YSc₄AlN₆ (P2/m, No. 10), neutral missing scandium atom (v_Sc) (site 2 of 2), 24-atom supercell, elemental reference states by r2SCAN => formation enthalpy 9.2 eV
RbAgH₂Br₄ (I222, No. 23), (010) slab, film thickness 12.1 Å by HISS => E_vac − E_CBM 2.3 eV
LaYSc₂Zn₂In₂ (P-4m2, No. 115) by HSE06 => mean atomic volume 24 Å^3/atom
YPdTl (P31m, No. 157), thallium-site indium (In_Tl), 1 of 9 replaced by r2SCAN => ΔE_sub -0.5 eV